BiSb5SeTe8 (space group Cm) was studied in PET-MAD-S 1.6+D3(BJ) (machine-learned potential), where its lowest q = 0 optical phonon frequency ν_opt (minus sign if imaginary) equals 36.17 1/cm.
PtCo4Ir (space group P-3m1) was studied in DFT-r2SCAN, where its lowest q = 0 optical phonon frequency ν_opt (minus sign if imaginary) equals 50.30 1/cm.
Ga6LaCa2 (space group P6/mmm) was studied in DFT-r2SCAN, where its lowest q = 0 optical phonon frequency ν_opt (minus sign if imaginary) equals 59.86 1/cm.
Within PET-OMat-S (machine-learned potential), Ir3Si2 (space group P-3m1) is found to have a lowest q = 0 optical phonon frequency ν_opt (minus sign if imaginary) of 136.5 1/cm.
Ag2Ti (space group P6/mmm) was studied in PET-OMAD-S (machine-learned potential), where its lowest q = 0 optical phonon frequency ν_opt (minus sign if imaginary) equals 22.66 1/cm.
Bi4Pt3Te2 (space group P31m) was studied in PET-OMat-S (machine-learned potential), where its lowest q = 0 optical phonon frequency ν_opt (minus sign if imaginary) equals 48.99 1/cm.
Within EAM (force field), Mo3Ta5 (space group P4/mmm) is found to have a lowest q = 0 optical phonon frequency ν_opt (minus sign if imaginary) of 58.78 1/cm.
Within SevenNet-l3i5 (machine-learned potential), IrFe3 (space group R-3m) is found to have a lowest q = 0 optical phonon frequency ν_opt (minus sign if imaginary) of -119.0 1/cm.
Within DFT-PBEsol, Zn4AgNi (space group C2/m) is found to have a lowest q = 0 optical phonon frequency ν_opt (minus sign if imaginary) of 22.97 1/cm.
Pb3CdS4 (space group Imm2) was studied in DFT-PBEsol, where its lowest q = 0 optical phonon frequency ν_opt (minus sign if imaginary) equals 19.13 1/cm.
Within PET-OMAD-S (machine-learned potential), BiAgCs2Cl6 (space group I4/m) is found to have a lowest q = 0 optical phonon frequency ν_opt (minus sign if imaginary) of 15.31 1/cm.
AlCuCa (space group I4/mmm) was studied in MACE-MPA-0 (machine-learned potential), where its lowest q = 0 optical phonon frequency ν_opt (minus sign if imaginary) equals 69.99 1/cm.
Within PET-OMat-S (machine-learned potential), Ru4NbY3 (space group P4/mmm) is found to have a lowest q = 0 optical phonon frequency ν_opt (minus sign if imaginary) of 52.29 1/cm.
Ga2Zn3Ag3 (space group C2/m) was studied in PET-OMAD-S (machine-learned potential) (remark: doubtful: it relaxed to a cell whose proportions differ from the given one's by over 8%), where its lowest q = 0 optical phonon frequency ν_opt (minus sign if imaginary) equals 45.68 1/cm.
NiCaPN (space group P4/nmm) was studied in DFT-PBEsol, where its lowest q = 0 optical phonon frequency ν_opt (minus sign if imaginary) equals 158.8 1/cm.
Within MACE-MPA-0 (machine-learned potential), Rh6Zr5Sc (space group Cmmm) is found to have a lowest q = 0 optical phonon frequency ν_opt (minus sign if imaginary) of 61.70 1/cm.
Ge5Si (space group C2/m) was studied in PET-OMAD-S (machine-learned potential), where its lowest q = 0 optical phonon frequency ν_opt (minus sign if imaginary) equals 60.46 1/cm.
Within DFT-PBEsol, RhNi4Al5 (space group P4/mmm) is found to have a lowest q = 0 optical phonon frequency ν_opt (minus sign if imaginary) of 91.04 1/cm.
Within EAM (force field), NiFe5 (space group C2/m) (remark: not the ground state) is found to have a lowest q = 0 optical phonon frequency ν_opt (minus sign if imaginary) of 17.11 1/cm.
Ti6CoCu5 (space group C2/m) was studied in MACE-MPA-0 (machine-learned potential) (remark: doubtful: it relaxed to a cell whose proportions differ from the given one's by over 8%), where its lowest q = 0 optical phonon frequency ν_opt (minus sign if imaginary) equals 33.84 1/cm.
Within PET-OMat-S (machine-learned potential), AlNi7 (space group I4/mmm) is found to have a lowest q = 0 optical phonon frequency ν_opt (minus sign if imaginary) of 151.2 1/cm.
MgSrBa2 (space group P4/mmm) was studied in DFT-PBEsol, where its lowest q = 0 optical phonon frequency ν_opt (minus sign if imaginary) equals 57.06 1/cm.
Within DFT (LDA), Pb5CdS6 (space group C2/m) is found to have a lowest q = 0 optical phonon frequency ν_opt (minus sign if imaginary) of 55.05 1/cm.
Within PET-OMat-S (machine-learned potential), K2RuCl4Br2 (space group I4/mmm) is found to have a lowest q = 0 optical phonon frequency ν_opt (minus sign if imaginary) of -33.00 1/cm.